| Crystal | System | Method | Remark | Mean Br-As ICOHP for added Br bonded to 1 As [eV] | Mean Br-As bond order (ICOBI) for added Br bonded to 1 As |
|---|---|---|---|---|---|
| initially clean GaAs(110) after adsorption of 1.5 Br atoms per nm² | surface area of 1.35 nm² per cell | r2SCAN+rVV10 | from a provisional projection | -4.65 | 0.86 |